Computed values

PBEsol predicts that monoclinic Al2InGa2As5 [#8] has a lowest optical-branch frequency at the BZ center (negative for an imaginary mode) of 51.91 1/cm.
EAM (force field) gives tetragonal Ta4Au [#87] (+2% biaxial strain in the (110) plane) a lowest optical-branch frequency at the BZ center (negative for an imaginary mode) of 83.77 1/cm.
PET-MAD-S 1.6 (machine-learned potential) gives rhombohedral BaSrTe2 [#160] a lowest optical-branch frequency at the BZ center (negative for an imaginary mode) of 75.07 1/cm.
rev-vdW-DF2 predicts that hexagonal N [#194] (at 1.5 GPa) has a lowest optical-branch frequency at the BZ center (negative for an imaginary mode) of 36.41 1/cm.
PBEsol predicts that tetragonal Ta2NbRu [#123] (-1.5% biaxial strain in the (100) plane) has a lowest optical-branch frequency at the BZ center (negative for an imaginary mode) of 125.1 1/cm.
PBEsol predicts that rhombohedral SrClBr [#166] (on the lattice of BaClBr) has a lowest optical-branch frequency at the BZ center (negative for an imaginary mode) of 48.10 1/cm.
r²SCAN gives cubic RhCu7 [#225] a lowest optical-branch frequency at the BZ center (negative for an imaginary mode) of 106.6 1/cm.
PBEsol gives tetragonal MgCoGa [#107] (on the lattice of MgRuGa) a lowest optical-branch frequency at the BZ center (negative for an imaginary mode) of 156.6 1/cm.